[RPBE//r²SCAN+rVV10] bare TiSi2 (C54) (001), dicarbonyl(cyclopentadienyl)(ethyl)ruthenium adsorbed, in-plane cell area 1.57 nm² (remark: not checked against measurements; includes a rearrangement of the surface; the adsorbed molecule has a nearly broken bond; the slab has a lower form): molecular adsorption energy (negative if bound) = 0.10 eV
[PBE0-D3(BJ)//ωB97X-D3(BJ)] gaseous RuF2(NH2)⁻, triplet, anion of: amidodifluororuthenium: change in electronic energy from triplet to quintet = 0.26 eV